First-principles data

formula & case & functional & remark & initial-state O 1s binding energy relative to the average for oxygen in the defect-free film [eV] & ΔE$_B$(O 1s, initial state) with respect to the same site in the defect-free cell [eV] \\
\hline
low-density amorphous InGaZnO$_4$ (5.24 g/cm³) & O atom (bonded to 2 Ga and 1 Zn; 3.32 Å from the defect) at interstitial H (charge -1; as H on metal; nearest metals Zn at 1.8 Å, In at 1.9 Å, In at 2.8 Å, Ga at 2.8 Å and In at 3.1 Å) & r2SCAN & not checked against measurements; a learned potential made the glass; usually not the lowest form at this charge; without the cell's charged background, about 0.2 eV higher per unit of positive charge; with the core hole its sign may differ & 0.27 & 0.14 \\